Calculated properties

We ran LAK on r2SCAN geometries on an O atom (bonded to 1 In, 2 Ga and 1 Zn; 3.76 Å from the defect) at an O vacancy (charge 0; the missing O was bonded to 3 Ga; nearest metals Ga at 1.7 Å, Ga at 1.9 Å, Ga at 2.4 Å, Ga at 2.8 Å and Zn at 3.3 Å) in amorphous InGaZnO4 (cooled at 3 K/ps) (remark: such values missed their lab check; a learned potential made the glass) and found that its ¹⁷O QCC (C_Q) is -3.51 MHz.